Calculated properties

[AM05] Hf2C in R-3m, rhombohedral: bulk resistivity × MFP, basal plane = 12.18 10⁻¹⁶ Ω m², ρ0λ along c = 16.56 10⁻¹⁶ Ω m²